Calculated properties

According to ωB97X-D3(BJ), gaseous Pt(CO)2(NMe3)⁻ (doublet, in loosely held pieces, anion of: dicarbonyl(trimethylamine)platinum) has a d_min(Pt–C) of 1.889 Å and an interatomic distance d(Pt-N) of 4.354 Å.